Computed values

Task: estimate the r2SCAN meta-GGA result for a (100)-oriented surface of BaO6TiU in P21/c (outermost layer Ba, subsurface O).
Answer: specific surface energy 0.6 J/m²